First-principles data

AuTe2Y3 (Fddd); r²SCAN+rVV10; Y–Au nearest-neighbor distance: 2.90 Å; Y–Te nearest-neighbor distance: 3.05 Å
RbKHg2As2 (P-3m1); r²SCAN+rVV10; 4s orbital population per As atom (occupied states): 1.8; occupied As 4s band center relative to the Fermi level: -10.56 eV; 4p orbital population per As atom (occupied states): 4.4; occupied As 4p band center relative to the Fermi level: -2.15 eV
AgAl3 (Pmmn); DFT-r2SCAN (remark: metallic, and in good metals electrons carry most of the heat); electronic contribution to the thermal conductivity at 300 K (Wiedemann–Franz law): 150 W/(m·K); B/G: 1.91; longitudinal elastic wave velocity (v_l): 5.89 km/s; transverse sound velocity: 3.27 km/s; average elastic wave velocity v_m: 3.64 km/s; θ_Debye: 429 K; κ_min: 1.1 W/(m·K)
stannite Cu2HgGeTe4 (I-42m); r²SCAN+rVV10; D(E_F): 0.030 per eV per atom
Ba3Fe2O9Ti (P63mc); r²SCAN+U; m_h* (ab plane): 2.9 mₑ; hole eff. mass (c direction): 13 mₑ
C16H24N6O8 (P-1); r²SCAN+rVV10; density of states effective mass for electrons: 8.0 mₑ; effective DOS N_c (T = 300 K): 5.7e+20 cm^-3; energy difference between the first and second conduction bands: 0.22 eV; hole effective mass m_p*: 20 mₑ; valence-band density-of-states effective mass: 12 mₑ; effective DOS N_v (T = 300 K): 1e+21 cm^-3
O12TiTl2U3 (R-3m); r²SCAN shifted to the HSE06 gap; E_onset (direct absorption, α = 1/μm): 4.10 eV; calculated absorption edge offset above E_g: 0.59 eV; E_onset (direct absorption, α = 10/μm): 4.30 eV; coefficient of direct absorption for 589 nm light: 0.00 per μm; ideal solar cell efficiency for a 0.5 μm thick absorber with direct absorption only: 0.1 %
Ag2Ni2O6Pt (C2/m); r²SCAN+U; ρλ product along the least favorable axis: 46.3 ×10⁻¹⁶ Ω m²; transport spin polarisation: 100 %